DFT results

Compound; Symmetry; Theory; Computed Eg^dir [eV]
monoclinic As2SSe2; C2/m, #12; r2SCAN+D3(BJ); 0.955